Calculated properties

MgCaSrSi7 (No. 115) / DFT-r2SCAN (remark: doubtful) / DOS within ~0.4 eV of E_F 0.288 states/eV per atom